tetragonal Mg<sub>2</sub>CdZnO<sub>4</sub> (P4mm), ordered P4mm structure with 29% unlike-atom pairs by DFT-PBE -> length of lattice vector a 3.129 Å, length of lattice vector c 9.018 Å, ρ<sub>calc</sub> 5.463 g/cc, mean NN distance 2.106 Å
rhombohedral KAgBrI (R3m), under 0.5 GPa by DFT-PBE -> length of lattice vector a 4.558 Å, length of lattice vector c 21.92 Å, ρ<sub>calc</sub> 4.469 g/cc, mean NN distance 3.079 Å, shortest bond length from I to its first coordination sphere 2.993 Å, longest I–neighbour distance in the first coordination sphere 2.993 Å
orthorhombic Gd<sub>3</sub>AuB<sub>4</sub> (Immm) by PBE+U -> length of lattice vector a 3.932 Å, b lattice parameter 5.016 Å, length of lattice vector c 13.78 Å
monoclinic CaTi<sub>2</sub>S<sub>4</sub> (P2/m) by DFT-PBEsol -> length of lattice vector a 5.874 Å, b lattice parameter 3.496 Å, length of lattice vector c 6.843 Å, ρ<sub>calc</sub> 3.263 g/cc, mean NN distance 2.472 Å, lattice angle β of the conventional cell 107.0 deg
hexagonal Ga<sub>2</sub>SeS (P-6m2), under 3 GPa by PBE+D3(BJ) -> length of lattice vector a 3.620 Å, length of lattice vector c 15.06 Å, ρ<sub>calc</sub> 4.868 g/cc, mean NN distance 2.379 Å, shortest bond length from Se to its first coordination sphere 2.425 Å, longest Se–neighbour distance in the first coordination sphere 2.425 Å
Pb2RuSnO6 (I4/m) by DFT-PBEsol -> length of lattice vector a 5.603 Å, length of lattice vector c 8.188 Å, ρ<sub>calc</sub> 9.433 g/cc, mean NN distance 2.114 Å
orthorhombic CaAgO<sub>2</sub> (Cmme), +2.4% [001] uniaxial strain by DFT-PBEsol -> length of lattice vector a 6.765 Å, b lattice parameter 9.010 Å, length of lattice vector c 3.475 Å, ρ<sub>calc</sub> 5.644 g/cc, mean NN distance 2.187 Å, shortest bond length from Ag to its first coordination sphere 2.094 Å
tetragonal Mg<sub>2</sub>GeSiN<sub>4</sub> (I-4), under 5 GPa by DFT-PBEsol -> length of lattice vector a 4.625 Å, length of lattice vector c 8.115 Å, ρ<sub>calc</sub> 3.928 g/cc, mean NN distance 1.840 Å, shortest bond length from N to its first coordination sphere 1.746 Å, longest N–neighbour distance in the first coordination sphere 2.074 Å
tetragonal barium titanate, +1% [001] uniaxial strain by DFT-PBE -> length of lattice vector a 3.983 Å, ρ<sub>calc</sub> 5.780 g/cc, mean NN distance 2.089 Å, shortest bond length from O to its first coordination sphere 1.817 Å, longest O–neighbour distance in the first coordination sphere 2.002 Å, ⟨ε<sub>⊥</sub>⟩ -0.209 % [lab value: unstrained BaTiO3 (P4mm): density = 6.02 g/cm³ (300 K); unstrained BaTiO3 (perovskite, P4mm): a = 3.992 Å]
Zr<sub>4</sub>S<sub>5</sub>Se<sub>3</sub>, freestanding sheet by DFT-PBEsol -> length of lattice vector a 3.676 Å, b lattice parameter 12.71 Å, mean NN distance 2.576 Å, distance between the outermost atomic planes 3.291 Å, shortest bond length from S to its first coordination sphere 2.537 Å, longest S–neighbour distance in the first coordination sphere 2.555 Å
rhombohedral La<sub>2</sub>WSe<sub>6</sub> (R-3), under 1.5 GPa by DFT-PBE -> length of lattice vector a 7.124 Å, length of lattice vector c 15.21 Å, ρ<sub>calc</sub> 6.972 g/cc, mean NN distance 2.625 Å, d<sub>avg</sub> (Se site to first-shell neighbours) 2.522 Å
tetragonal CsRb (P4/mmm), (001) plane strained biaxially by -3.6% by DFT-PBE (remark: doubtful) -> length of lattice vector a 5.463 Å, length of lattice vector c 6.941 Å, ρ<sub>calc</sub> 1.750 g/cc, mean NN distance 5.193 Å, shortest bond length from Cs to its first coordination sphere 5.193 Å, longest Cs–neighbour distance in the first coordination sphere 5.463 Å
α-GaPO4 (P3121), +1.2% biaxial strain in the (0001) plane by DFT-PBE -> length of lattice vector a 5.070 Å, length of lattice vector c 11.19 Å, ρ<sub>calc</sub> 3.294 g/cc, mean NN distance 1.596 Å, shortest bond length from P to its first coordination sphere 1.547 Å, longest P–neighbour distance in the first coordination sphere 1.548 Å [lab value: unstrained GaPO4 (P3121): density = 3570 kg/m³; unstrained GaPO4 (α-quartz homeotype, P3121): a = 4.901, c = 11.048 Å (single crystal, 298 K)]
rhombohedral ZrSiO<sub>4</sub> (zirconium silicate) (R-3m), under 6 GPa by DFT-PBE -> length of lattice vector a 5.398 Å, length of lattice vector c 30.77 Å, ρ<sub>calc</sub> 2.352 g/cc, mean NN distance 1.729 Å, shortest bond length from Zr to its first coordination sphere 1.887 Å, longest Zr–neighbour distance in the first coordination sphere 1.972 Å [lab value: ZrSiO4 (zircon (high), I41/amd) at ambient pressure: density = 4.68 g/cm³]
monoclinic RbAgAu<sub>6</sub>S<sub>4</sub> (Cm), +2% [010] uniaxial strain by DFT-PBE -> length of lattice vector a 17.13 Å, b lattice parameter 4.583 Å, length of lattice vector c 8.624 Å, ρ<sub>calc</sub> 7.376 g/cc, mean NN distance 2.462 Å, shortest bond length from Ag to its first coordination sphere 2.478 Å
Mo4Re2Fe7 (R-3m) by DFT-PBE -> length of lattice vector a 4.735 Å, length of lattice vector c 25.59 Å